An O atom (bonded to 3 In and 1 Zn; 2.82 Å from the defect) at interstitial H (charge -1; as H on metal; nearest metals In at 1.8 Å, In at 1.9 Å, In at 3.0 Å, In at 3.4 Å and Zn at 3.7 Å) in amorphous In-Zn oxide (In:Zn = 2:1) was studied in r2SCAN meta-GGA (remark: such values missed their lab check; a learned potential made the glass; usually not the lowest form at this charge; includes a lasting rearrangement of the glass), where its ¹⁷O quadrupole coupling C_Q (eQV_zz/h) equals 2.31 MHz and its EFG asymmetry parameter η equals 0.88.

A Ca dopant on an Y site next to an Al dopant on an Y site (CaY–AlY) in bixbyite Y₂O₃ (charge 0, spin 1/2, on the Y site with 6 O at a mean 2.28 Å and the Y site with 6 O at a mean 2.28 Å, about C1 symmetry, nucleus: Y with 6 O at 2.24 to 2.35 Å, 5.0 Å from the atom with the most spin) was studied in r2SCAN on HSE06 geometries (remark: a lower, rearranged state exists), where its site spin magnetisation (Voronoi-cell integration) equals 0.002 electrons.

Within DFT (PBEsol), the band of the antisymmetric C-H stretch of CH3 bonded to C (2 modes per cell) at the reacting site after the step O-H* + Si(nPr)Cl3 → O-Si(nPr)Cl2* + HCl on hydroxylated (-111) surface of monoclinic HfO₂ with 2.3 terminal OH/nm² and 2.3 bridging OH/nm² (1.3 nm² cell) (remark: such values missed their lab check in r2SCAN+rVV10; the product may have lower forms) is found to have a harmonic band position averaged over modes with intensities as weights of 3020 cm⁻¹.

The reaction (O)2SiH(NMe2)* + H2O → (O)2SiH(OH)* + HNMe2 (co-reactant's ligand exchange; following O-H* + SiH(NMe2)3 → O-SiH(NMe2)2* + HNMe2 and then O-H* + O-SiH(NMe2)2* → (O)2SiH(NMe2)* + HNMe2; the grafted Si is bonded to two O of the surface) on a-SiO₂ (4.1 OH/nm²) (1.45 nm² cell) was studied in RPBE//r2SCAN+rVV10 (remark: not checked against measurements; one patch of a glass that a learned potential made), where its reactant adsorption energy (negative if bound) equals -0.08 eV, its E(separated products) − E(separated reactants) equals -0.29 eV, its final-state energy with the by-product desorbed, referenced to the isolated reactants (best site found) equals -0.21 eV, its net energy change for adsorption plus surface reaction, starting from separated reactants and excluding product desorption equals -0.66 eV and its volatile by-product desorption energy equals 0.37 eV.